Ga$_2$AlSb$_3$ (space group P3m1); MACE-MPA-0+D3(BJ) (machine-learned potential); volume per atom 29 Å^3/atom
LaCoO$_3$ (space group Imma), ferromagnetic; DFT (PBE); magnetization M 0.3 μB/atom; vs experimental value: LaCoO3 (phase not stated): saturation moment per atom 0.12 μB (10 K, tensile-strained epitaxial film on LSAT(110), magnetization curve)
TaNbO$_5$ (space group Pm), -2% uniaxial strain parallel to [001]; DFT (PBE); orientationally averaged effective hole mass (harmonic average) 1.850 m₀
Zn$_7$S$_6$Se (space group Imm2); DFT-LDA; softest optical mode frequency at q = 0 (negative if unstable) 44.74 cm-1
MgCdSe2 (space group R-3m); DFT (PBEsol); ρ 5.721 g/cc; nearest-neighbor distance averaged over all atoms 2.759 angstrom; a 3.928 angstrom; c 19.20 angstrom; average Cd-site bond length (6 nearest neighbors) 2.809 angstrom
Fe$_3$CoB$_4$ (space group Imm2), uniaxially strained by +1% along [100], zero transverse strain; revPBE; magnetization M 0.6 μB/atom
VW3 (space group Cmmm), +0.8% biaxial strain in the (010) plane; r2SCAN meta-GGA; largest W–ligand distance in the first coordination shell 3.164 angstrom; strain component in the direction normal to (010) -0.766 %
Ti$_2$NbVN$_4$ (space group C2/m), +3.6% equibiaxial strain in (001), other strain components zero; DFT (PBEsol); near-Fermi-level density of states (DOS, window half-width ≈ 0.2 eV) 0.491 states/eV per atom; E$_{strained}$ − E$_{unstrained}$ 51.06 meV/atom; ⟨σ$_∥$⟩ (tension positive) 22.26 GPa
SnSiGe2 (space group P3m1), +1.2% uniaxial strain along [1-100]; DFT (PBE); average strain perpendicular to the loading direction -0.247 %
SrMnF4 (space group I4/mcm); DFT (PBE); ρ 3.970 g/cc; nearest-neighbor distance averaged over all atoms 2.139 angstrom; a 5.720 angstrom; c 11.18 angstrom; average Sr-site bond length (8 nearest neighbors) 2.515 angstrom
tetragonal K2SnCl6 (space group P4/mnc), +3.6% biaxial strain in the (001) plane; PET-OMAD-S (machine-learned potential); E$_{strained}$ − E$_{unstrained}$ 3.203 meV/atom; ⟨σ$_∥$⟩ (tension positive) 0.474 GPa
SiO$_2$ (space group I4$_1$/amd); PBE+D3(BJ); relative permittivity ε$_r$ (electronic contribution, averaged over directions) 3.264; vs experimental value: SiO2 (α-quartz, P3121): electronic permittivity 2.4
K3NaCr2O8 (space group P-3m1), -1% uniaxial strain along [0001]; DFT (PBEsol); calculated band gap 2.9 eV
TiTaGe$_2$Si$_2$ (space group F222), (001) in-plane biaxial strain of +0.8%; DFT-LDA; near-Fermi-level density of states (DOS, window half-width ≈ 0.2 eV) 0.285 states/eV per atom; E$_{strained}$ − E$_{unstrained}$ 1.879 meV/atom; ⟨σ$_∥$⟩ (tension positive) 2.503 GPa
Ga6Te3Se2S, sheet; DFT (PBE) (remark: doubtful); VBM depth below vacuum 5.6 eV
LiFeCl$_4$ (space group Cmmm); DFT (PBE) (remark: not the ground state); volume per atom 23 Å^3/atom